First-principles data

Task: estimate the r2SCAN+SOC result for vanadium digermanide (VGe2) (I4/mmm).
Answer: V/N 14.5 Å³ per atom

Task: estimate the PBEsol result for W2Co4CuNi (P4/nmm).
Answer: V/N 11.4 Å³ per atom

Q: What does HSE06 give for Ca4SbSe2Cl (I4/mmm)?
A: The V/N is 27.9 Å³ per atom.

Q: What does r2SCAN give for Hf2ZrNbO8 (P-42m)?
A: The V/N is 11.0 Å³ per atom.